Simulation summary

r2SCAN meta-GGA predicts that tetragonal (P42/nmc) Hf0.5Zr0.5O2 with La on 6.25% of the cation sites and W on 3.12% of the cation sites (stress-free, one quasi-random Zr15Hf14La2WO64 cell) (remark: the same calculation in r2SCAN+rVV10 missed its lab check) has an orientationally averaged static dielectric constant, clamped cell of 44.2, an ε_min^S (static, smallest principal value) of 23.4, an intermediate principal static dielectric constant at constant strain of 51.2 and a highest principal static k value at fixed strain of 58.1.
DFT (PBEsol) gives a zb-AlN supercell whose cation sublattice is 2.08% silicon and whose anion sublattice is 2.08% carbon (0 GPa, Al47SiCN47 quasirandom supercell, single configuration) (remark: not checked against measurements) a lattice parameter a of 4.377 Å.
r2SCAN meta-GGA gives a Zn atom (bonded to 4 O at 1.92 to 2.24 Å) in amorphous In-Ga-Zn oxide (In:Ga:Zn = 1:4:1) (defect-free, quenched sample 6) (remark: such values missed their lab check; a learned potential made the glass) a QCC C_Q for Zn-67 of 47.6 MHz and an EFG asymmetry parameter η of 0.55.
harmonic transition-state theory on optB88-vdW//rev-vdW-DF2 gives the reaction CH3CH2C* → CH3CHC* + H* on Rh(100) (remark: the same calculation in rev-vdW-DF2 missed its lab check on barriers) a lg(k_fwd/s⁻¹) at 200 °C of 7.0, a lg(k_fwd/s⁻¹) at 300 °C of 8.0, a lg(k_fwd/s⁻¹) at 400 °C of 8.8 and a base-10 logarithm of the per-site reverse rate constant in s⁻¹ at 300 °C and unit coverages of 7.6.
r2SCAN+rVV10 gives one O2 molecule on free-standing graphene with an O_4V_2 defect (a divacancy whose 4 rim atoms are O) (chemisorbed) (remark: one such state, which may not be the lowest) a maximum atomic displacement in the sheet of 0.50 Å and a M_tot (spin) of 0.00 μ_B.
RPBE on rescaled r2SCAN geometries gives the B-C interstitial pair in molybdenum (Im-3m) (pair at 2.87 Å in a cell of 108 lattice sites, bridged by 2 host atoms, 6 Mo in the first shell of B, 6 in that of C) (remark: not checked against measurements; the interaction reaches far, so further shells and periodic images may matter) a binding energy (positive for attraction) of 0.370 eV.
PBEsol ΔSCF on r2SCAN+rVV10 geometries predicts that an F atom (bonded to B; one of 3 alike) of intact adsorbed BF3 on Si(100)(2×1) with 0.5 ML NH2 and 0.5 ML H paired on each dimer, with NH2 confined to one side of the row (at a coverage of 0.85/nm²) (remark: its lab check passed, but had no case like this) has a BE(F 1s) relative to E_vac of the surface prior to adsorption (single-line experimental calibration) of 690.01 eV.
r2SCAN meta-GGA predicts that the Ge–F complex (Ge_Al–F_O) in α-alumina (R-3c) (minimum-energy configuration at every charge state) (remark: the pair may not be bound; its two charges lie on unlike sites or axes; not checked against measurements) has a (+2/0) charge transition level above the VBM of 3.80 eV, a pressure coefficient of ε(+2/0) − E_V of 21 meV/GPa and a d(E_C − E_T)/dp, +2/0 level of 28 meV/GPa.
HSE06 hybrid DFT gives substitutional Ta on the Al site in ordered Ga0.75Al0.25P (P-43m) (alloy with an ordered atomic arrangement) a highest stable defect charge state of 2 e and a q_min (lowest stable charge state) of 0.00 e.
r2SCAN+rVV10 on r2SCAN geometries predicts that the recoil ejection of F from the surface of AlN (10-10) bearing one F on every topmost Al atom and one H on every topmost N atom (outward normal impulse on an outermost fluorine atom bound to 1 surface aluminum atom, 0.93 nm² simulation cell at 0 K) (remark: not checked against measurements) has an energy to remove a neutral F atom to infinity without relaxation of 7.21 eV.
r2SCAN meta-GGA predicts that interstitial H in amorphous In-Ga oxide (In:Ga = 1:1) (180-atom sample no. 1) (remark: a learned potential made the glass; the activation energy is too high, to judge by measurements) has a minimax barrier for long-range diffusion starting at the lowest-energy site, charge state +1 of 1.24 eV.
DD-PBE0 on HSE06 geometries predicts that Pt on Si's site in 4H-SiC (P63mc) (4H polytype, charge -1, spin 3/2, on the hexagonal site of Si, about C3v symmetry, nucleus: Si with 4 C at 1.84 to 1.90 Å, 3.09 Å from the atom with the most spin, mean of 6 alike) (remark: the isotropic part lacks core polarization) has an isotropic ²⁹Si hyperfine parameter A_iso of -2.25 MHz and a ²⁹Si dipolar hyperfine coupling T (A∥ = a_iso + 2T) of -0.28 MHz.
TASK on r2SCAN geometries predicts that ZnO (P63mc) with Be on 1.39% of the Zn sites (5.9×10²⁰ cm⁻³) (periodic array of neutral dopants, at the undoped r2SCAN lattice, no spin-orbit coupling) (remark: not checked against measurements) has a number of mobile carriers per dopant in the bands of the host of 0.00.
ωB97M-V//ωB97X-D3(BJ) predicts that the gas-phase dissociation AsH2(hmds)⁺ → AsH(hmds) + H⁺ (hmds: bis(trimethylsilyl)amido) (remark: not checked against measurements) has an energy change on dissociation at 0 K of 8.49 eV.
HISS gives interstitial H in MgO (Fm-3m) (net spin 1 μB at charge 0 and 0 μB at charge -1) (remark: one charge is never the lowest (negative U); such values missed their lab check) a vertical emission energy for radiative electron capture at charge state 0 of 0.76 eV, a vertical absorption energy for exciting an electron from the defect at charge -1 to the conduction band of 5.11 eV, a vertical transition energy for radiative hole capture, initial charge state -1 of 2.70 eV and a Franck-Condon photoionization energy for hole release from charge 0 of 7.05 eV.
harmonic transition-state theory on rev-vdW-DF2 gives the reaction MoOI2* → MoI2* + O* on Si-terminated Mo5Si3(110) (remark: this method missed its lab check on barriers; the saddle has no imaginary mode on a rigid slab) a lg(k_fwd/s⁻¹) at 200 °C of 9.3, a lg(k_fwd/s⁻¹) at 300 °C of 9.9, a lg(k_fwd/s⁻¹) at 400 °C of 10.4 and a base-10 logarithm of the per-site reverse rate constant in s⁻¹ at 300 °C and unit coverages of 3.0.